[rev-vdW-DF2] ScHfIr4 [F-43m] (remark: doubtful: it includes the strain energy of another functional's geometry): formation energy from the elements = -0.69 eV atom⁻¹
[PBEsol] monoclinic NbTaAl2O8 [Cm]: formation energy from the elements = -2.95 eV atom⁻¹
[PBEsol] PbAs2O6 [P-31m]: formation energy from the elements = -1.23 eV atom⁻¹
[AM05] hexagonal Al3TaHfC4 [P-6m2] (remark: doubtful: it includes the strain energy of another functional's geometry): formation energy from the elements = -0.38 eV atom⁻¹
[PBE] LiAuS2 [P-1], P-1 order with 46% unlike pairs: formation energy from the elements = -0.38 eV atom⁻¹
[PET-MAD-S 1.6 (machine-learned potential)] tetragonal InCuTe2 [I-42d]: formation energy from the elements = -0.37 eV atom⁻¹ [expt.: formation enthalpy -107.1 kJ/mol]
[PBE] cubic In2PAs [P213]: formation energy from the elements = -0.11 eV atom⁻¹
[r2SCAN] cubic Cd2ScSbO6 [Fm-3m] (remark: doubtful: it includes the strain energy of another functional's geometry): formation energy from the elements = -1.81 eV atom⁻¹